According to r²SCAN, CaPd2Pt3 (P6/mmm) has a Re(ε) at 633 nm of -12 and an Im(ε) at 633 nm of 21.
At the r2SCAN+U+rVV10 level, Tl₃Mn₂SnCl₉ (P3̄m1, No. 164) shows a V/N of 27.5 Å³ per atom.
At the r²SCAN level, Ba₂Cu₃MgF₁₄ (P1̄, No. 2) shows a K_0 of 69 GPa.
At the r²SCAN level, Y₃Ir₈Zn (R3m, No. 160) shows a crystal density of 14.8 g cm⁻³.
At the r2SCAN+rVV10 level, K2Sb2Se3S (P1) shows an elastic tensor component C24 of -0.9 GPa, an elastic tensor component C25 of -0.6 GPa, an elastic tensor component C26 of 1.8 GPa, an elastic tensor component C34 of -4.4 GPa, an elastic tensor component C35 of -2.6 GPa and an elastic tensor component C36 of 3.8 GPa.
According to r²SCAN, Pd₄AuHgAs (P4/mmm, No. 123) has an Im ε_inter at ħω = 3 eV of 11 and an Im ε_inter at ħω = 5 eV of 5.6.
At the r²SCAN level, Ta5Cr4Fe (P4/mmm) shows a V/N of 14.7 Å³ per atom.
At the r2SCAN+U level, Li₄CoPoO₆ (C2, No. 5) shows a formation energy from the elements of -1.68 eV/atom.
At the r²SCAN level, the 119Sn Mössbauer spectrum of NiRh₂Sn₄ (R3̄m, No. 166) shows a ⟨δ⟩ relative to CaSnO₃ or SnO₂ of 1.87 mm/s.
According to r2SCAN+U, RbIn₂PuBr₆ (R3, No. 146) has a convex hull distance ΔE_hull of 37 meV atom⁻¹ and a crystal density of 4.24 g cm⁻³.
According to r2SCAN+rVV10, Ca₃AsBr₃ (Pm3̄m, No. 221) has an elastic tensor component C11 of 95.6 GPa, an elastic tensor component C12 of 11.9 GPa and an elastic tensor component C44 of 19.4 GPa.
According to r²SCAN, WNi₄Pd (F4̄3m, No. 216) has a total magnetic moment per atom of 0.14 μB per atom.
According to r²SCAN, Pd₁₂Cu₆In (R3̄, No. 148) has a per-atom electron population of the occupied In(5p) states of 2.0 and a normalized first moment of the occupied In 5p projected density of states about E_F of -3.75 eV.
At the r²SCAN level, Rh4Ir3Zn (C2/m) shows an Im ε_inter at ħω = 3 eV of 18 and an Im ε_inter at ħω = 5 eV of 5.7.
According to r²SCAN, Y₂Zn₁₇ (R3̄m, No. 166) has an intensity reflection coefficient at 450 nm of 67 %, an intensity reflection coefficient at 550 nm of 59 %, an intensity reflection coefficient at 633 nm of 59 % and an intensity reflection coefficient at 650 nm of 59 %.
According to r2SCAN+rVV10, Sr₈IrPd₂ (C2/m, No. 12) has a formation energy from the elements of -0.21 eV/atom.
At the r²SCAN level, Zr₃O₃N₂ (Cmcm, No. 63) shows a main component V_zz of the EFG tensor at N of 0.73 ×10²¹ V/m², an asymmetry parameter η of the N EFG tensor of 0.75, a magnitude of C_Q(N) of 0.359 MHz and a highest nuclear quadrupole resonance frequency of nitrogen of 0.336 MHz.
According to r²SCAN, Be₂SnAs₃ (Cc, No. 9) has a minimum beryllium–arsenic bond distance d_min of 2.26 angstrom and a minimum tin–arsenic bond distance d_min of 2.59 angstrom.
According to r²SCAN, CrFe3Ir4 (I4/mmm) has a K_0 of 239 GPa.
At the r2SCAN+rVV10 shifted to the HSE06 gap level, K3AsS4 (Pnma) shows a n (E ∥ a, λ = 589 nm) of 2.07, a refractive index at 589 nm for light polarized along b of 2.08 and a refractive index at 589 nm for light polarized along c of 2.03.
At the r²SCAN level, K₄MgU₃N₈ (R3̄m, No. 166) shows an energy separation between the two highest valence bands of 0.00 eV.
At the r²SCAN level, Zr4IrCu (I422) (remark: metallic, and in good metals electrons carry most of the heat) shows a bulk-to-shear modulus ratio of 4.70, a longitudinal speed of sound of 4.39 km s⁻¹, a transverse acoustic velocity of 1.79 km s⁻¹, a mean sound velocity v_m of 2.02 km s⁻¹, a θ_D of 224 K and a minimum lattice contribution to the thermal conductivity of 0.61 W m-1 K-1.
According to r2SCAN+rVV10, La2PtTe (R3m) has an unscreened Drude plasma energy of 1.53 eV, a lowest bare plasma energy over all polarisations of 0.92 eV, an energy of the lowest-lying plasmon of 12.85 eV, an opaque-surface solar absorptance α_sol of 59 %, a visible transmittance T_vis at a film thickness of 10 nm of 61 % and a width of the hyperbolic region of 0.00 eV.
According to r2SCAN+U, SrAmHfTiO6 (F-43m) has a total magnetic moment per atom of 0.70 μB per atom.
At the r²SCAN level, Sr₃Pt₂Sn₃ (C2/m, No. 12) shows a formation energy from the elements of -0.82 eV/atom.
According to r²SCAN, MgInRhO₄ (P4₁22, No. 91) has a valence-band hole effective mass within the ab plane of 2.6 m0 and a m_h* (∥ c) of 7.5 m0.
At the r²SCAN level, Co7Ni2 (P-31m) shows an average Co Bader charge of 0.04 e and an average Ni Bader charge of -0.15 e.
At the r²SCAN level, YPt3 (P63/mmc) shows an Im ε_inter at ħω = 0.5 eV of 58, an Im ε_inter at ħω = 0.75 eV of 43, an Im ε_inter at ħω = 1 eV of 28, an Im ε_inter at ħω = 1.25 eV of 21, an Im ε_inter at ħω = 1.5 eV of 19 and an Im ε_inter at ħω = 2 eV of 21.
At the r²SCAN level, BaAg₃Au (I4mm, No. 107) shows a color coordinate L* of 81, a CIE 1976 a* coordinate of 0.00, a yellowness (b*) of 6 and a CIELAB chroma of 6.
According to r²SCAN, Mg₃Pt₁₂Sn (P4/mmm, No. 123) has an abs. cross section per particle volume (small sphere in water, 400–700 nm) of 12 μm²/μm³ and an abs. cross section per particle volume (small sphere in water, 700–1350 nm) of 4.2 μm²/μm³.
According to r²SCAN, La₂FePt₃Ge₄ (P4̄m2, No. 115) (remark: metallic, and in good metals electrons carry most of the heat) has a bulk-to-shear modulus ratio of 3.26, a longitudinal speed of sound of 4.14 km s⁻¹, a transverse acoustic velocity of 1.93 km s⁻¹, a mean sound velocity v_m of 2.18 km s⁻¹, a θ_D of 242 K and a minimum lattice contribution to the thermal conductivity of 0.62 W m-1 K-1.
According to r²SCAN, ScRu4Sn3 (I4/mmm) has an unscreened Drude plasma energy of 4.07 eV, a lowest bare plasma energy over all polarisations of 3.64 eV, an energy of the lowest-lying plasmon of 19.31 eV, an opaque-surface solar absorptance α_sol of 53 %, a visible transmittance T_vis at a film thickness of 10 nm of 24 % and a width of the hyperbolic region of 0.00 eV.